Computed values

Within r2SCAN meta-GGA, Ca₂FeTaO₆ (P4/mmm) (remark: doubtful: the k-mesh, or the interpolation on it, may be too coarse) is found to have a net magnetic moment μ of 0.47 μB per atom.

YRu3B2 (P6/mmm) (on the lattice of URu3B2) was studied in MS-B86bl, where its near-Fermi-level density of states (DOS, window half-width ≈ 0.2 eV) equals 0.605 states/eV per atom.

Within r2SCAN meta-GGA, tetragonal YNbO₄ (I4₁/a) ((001) biaxial strain, ε = -1%) is found to have an a of 5.147 Å, a c-axis length of 11.05 Å, a D_calc of 5.576 g cm⁻³, an average nearest-neighbor distance of 1.944 Å, a shortest O–X distance (X in the first shell) of 1.870 Å and a maximum distance from O to its first-shell neighbors of 1.870 Å. Experimentally, unstrained YNbO4 (fergusonite, tetragonal, I41/a) has a density of 5.7 g/cm³ (natural mineral). Experimentally, unstrained YNbO4 (scheelite, I41/a) has a = 5.16, c = 10.91 Å.

Within DFT (PBEsol), ScIr₂Ga₄ (R-3m) is found to have a C33 of 248.2 GPa, a C44 of 33.32 GPa, a Poisson's ratio (Hill) of 0.373, a speed of sound (longitudinal, polycrystalline) of 4.463 km s⁻¹, a transverse sound velocity vt of the polycrystalline aggregate of 2.009 km s⁻¹ and a ΘD (elastic) of 268.6 K.

Ga₂Al₂BAs₅ (R3m) (uniaxial strain ε = -2.4% along [0001]) was studied in GFN1-xTB (tight binding), where its mean atomic volume equals 20.6 Å3/atom.

Within r²SCAN+D3(BJ), Nb2ZrSeTe5 (P3m1) (-2.4% biaxial strain in the (0001) plane) is found to have a near-Fermi-level density of states (DOS, window half-width ≈ 0.2 eV) of 0.618 states/eV per atom, a strain energy per atom of 11.67 meV atom⁻¹ and a mean in-plane normal stress in the tension-positive convention of -2.891 GPa.

Within HISS, Sb₂CrO₂S₃ (I4/mmm) (AFM stacking of FM (101) layers) is found to have a net magnetic moment μ of 0.00 μB per atom.

TaRuPt4 (F-43m) was studied in MS-B86bl, where its net magnetic moment μ equals 0.21 μB per atom.

Within r2SCAN meta-GGA, CoAgCuAl₅ (P3m1) is found to have a calculated VBM–CBM gap of 0.00 eV.

Ba₂OHI (P-1) (P-1 chemical order, 43% hetero-pairs) was studied in MACE-MPA-0 (machine-learned potential), where its energy difference ΔE with respect to the C2/m ordered configuration equals 2.029 meV atom⁻¹.

Within MS-PBEl, Y₃As₂Bi (P-3m1) (P3m1 chemical order, 33% hetero-pairs) (remark: doubtful: it includes the strain energy of another functional's geometry) is found to have a formation enthalpy of -1.41 eV atom⁻¹.

K₂LiScBr₆ (P4/mbm) was studied in r2SCAN meta-GGA, where its mean atomic volume equals 30.3 Å3/atom.

C2CuN2Se2 (C2/m) was studied in r²SCAN+D3(BJ), where its D_calc equals 3.667 g cm⁻³, its average nearest-neighbor distance equals 1.537 Å, its a equals 12.14 Å, its unit-cell parameter b equals 3.540 Å, its c-axis length equals 5.795 Å and its lattice angle β of the conventional cell equals 95.83 degrees.

Within PBEsol+DMFT, MnTe5 (Cmmm) (remark: not the ground state) is found to have a maximum dynamically screened moment of a d shell in the paramagnetic state of 3.743 Bohr magnetons and a largest instantaneous d-shell moment m_inst of 3.845 Bohr magnetons.

Mg₆Pd₄ZnCdSi₄ (Cm) was studied in DFT (PBEsol), where its calculated VBM–CBM gap equals 0.00 eV.

FeAu2In (Pmmm) (-1.5% uniaxial strain along [100]) was studied in HSE06 hybrid DFT (remark: doubtful), where its calculated VBM–CBM gap equals 0.00 eV.

Within optB88-vdW, Zn2GaPN4 (I-4) is found to have a conduction-band effective mass of 0.28 m_0.

Within HSE12s, RhCuAl₄ (C2/m) is found to have a calculated VBM–CBM gap of 0.00 eV.

Sn₃As₄ (P-43m) (under 2 GPa) was studied in B3PW91, where its calculated VBM–CBM gap equals 1.56 eV.

Co₂Ru₂GeSi (P4mm) was studied in TM, where its near-Fermi-level density of states (DOS, window half-width ≈ 0.2 eV) equals 0.986 states/eV per atom, its degree of spin polarisation around EF equals -2.62 % and its maximum local spin moment equals 1.365 Bohr magnetons.

L1₁-ordered PtCu (uniaxial strain ε = -1% along [11-20]) was studied in DFT-LDA, where its calculated VBM–CBM gap equals 0.00 eV.

Within r2SCAN meta-GGA, MnIrPt₆ (I4/mmm) ((001) biaxial strain, ε = +1.2%) is found to have a near-Fermi-level density of states (DOS, window half-width ≈ 0.4 eV) of 0.994 states/eV per atom, a maximum local spin moment of 4.282 Bohr magnetons, a strain energy per atom of 4.146 meV atom⁻¹ and a mean in-plane normal stress in the tension-positive convention of 3.539 GPa.

Within HSE06+D3(BJ), C₁₀H₄Br₄N₂ (Cc) (under 2 GPa) (remark: without LO-TO splitting) is found to have a highest Γ-point phonon frequency of 3255 cm⁻¹.

Within DFT (PBEsol), HfMnAu₆ (C2/m) (uniaxial strain ε = +2.4% along [010]) is found to have a near-Fermi-level density of states (DOS, window half-width ≈ 0.2 eV) of 0.417 states/eV per atom, a degree of spin polarisation around EF of -12.31 %, a maximum local spin moment of 4.107 Bohr magnetons, a strain energy per atom of 2.237 meV atom⁻¹ and a longitudinal stress in uniaxial tension (+) or compression (−) of 1.763 GPa.